compound; space group; method; result
tetragonal Ca2Ba2As2O; I4/mmm, #139; r²SCAN; "ρ 4.58 g/cm^3; ΔE vs. competing phases -63 meV per atom; E_coh per atom 4.37 eV atom⁻¹"
hexagonal BiInMg14; P-6m2, #187; r²SCAN; "ρ 3.01 g/cm^3; ΔE vs. competing phases 39 meV per atom; E_coh per atom 1.83 eV atom⁻¹; N(EF) 0.35 per eV per atom"
triclinic Na4TeO5; P-1, #2; r²SCAN; "ρ 4.10 g/cm^3; ΔE vs. competing phases -80 meV per atom; E_coh per atom 3.78 eV atom⁻¹"
tetragonal Co2FeMn; P4/mmm, #123; r²SCAN; "ρ 8.28 g/cm^3; ΔE vs. competing phases 15 meV per atom; E_coh per atom 4.53 eV atom⁻¹; N(EF) 0.31 per eV per atom"
tetragonal RuBaB; P4/nmm, #129; LDA; "ρ 5.60 g/cm^3; ΔE vs. competing phases 22 meV per atom; N(EF) 1.06 per eV per atom"
trigonal V2Ti; P-3m1, #164; r²SCAN; "ρ 5.49 g/cm^3; ΔE vs. competing phases 31 meV per atom; E_coh per atom 4.66 eV atom⁻¹; N(EF) 1.23 per eV per atom"
orthorhombic IrNiSi; Pnma, #62; r²SCAN; "ρ 12.69 g/cm^3; ΔE vs. competing phases 44 meV per atom; E_coh per atom 6.02 eV atom⁻¹; N(EF) 0.66 per eV per atom"
triclinic Mn8MgSi10O30; P1, #1; r²SCAN; "ρ 3.62 g/cm^3; ΔE vs. competing phases 48 meV per atom; E_coh per atom 5.89 eV atom⁻¹"